Simulation summary

formula	system	functional	length of the yttrium–oxygen bond to the ligand [Å]	bond length from Y to the ligand's OH [Å]	d_min(Y–OH2) [Å]	greatest yttrium–oxygen bond length to an aqua ligand [Å]
[Y(HO₂)(H₂O)₆]2+ cation in aqueous media	distorted dodecahedral, singlet, ligand bound by 1 O and 1 OH, protonated at coordinated O; ligand, in any protonation state: peroxide	B3LYP-D4/C-PCM with no outer waters	2.205	2.399	2.405	2.426